DFT results

crystal; symmetry; system; functional; remark; result
intermetallic Zr₂PdNi₃Al₂; P3m1, no. 156; gallium replacing aluminum (next to 3 Ni and 3 Pd), substitution level 1/8; r2SCAN; -; "lattice constant a 4.122 Å; lattice constant c 8.231 Å; mean distance from the doped site to its 6 nearest neighbours 2.500 Å; change in volume per atom -0.045 %"
D03 GaFe₃; Fm3̄m, no. 225; tin replacing gallium, 12.5% Sn doping; PBEsol; -; "density of states within about 0.4 eV of the Fermi level 0.956 states/eV per atom; spin polarisation near the Fermi level -26.28 %; net spin moment of the cell 46.85 μB; largest spin moment on one atom 2.460 μB"
intermetallic Y₅Ir₂Ga; Fmmm, no. 69; zinc replacing gallium, substitution level 1/4; PBEsol; -; substitution energy 0.61 eV
Li2SnS2Se; Cmc21; -; TM; -; hole mass (harmonic mean over directions) 0.709 m_e
Mg3CuAl3Ge2; P-62m; (10-10) surface, 11.6 Å film; AM05; doubtful: it includes the strain energy of another functional's geometry; surface energy 0.92 J/m²
SnSiGe₂; Pmc2₁, no. 26; antimony replacing tin (site 1 of 2), substitution level 1/8; r2SCAN; doubtful; substitution energy 0.57 eV
intermetallic Zr₃Co₂In₃; P31m, no. 157; neutral zirconium-on-cobalt antisite defect, 24-atom supercell; PBEsol; -; density of states within about 0.4 eV of the Fermi level 0.713 states/eV per atom
Pb₂SeTe; P4/nmm, no. 129; (110)-oriented surface, 9.4 Å thick film; PBEsol; -; ionization potential 4.44 eV